Computed values

With r2SCAN+rVV10, we obtain for a gold(100) (Fm-3m)/NaInSe2(10-14) (R-3m) stack (remark: this method failed a lab check: work of separation) a W_sep of 0.895 J/m2.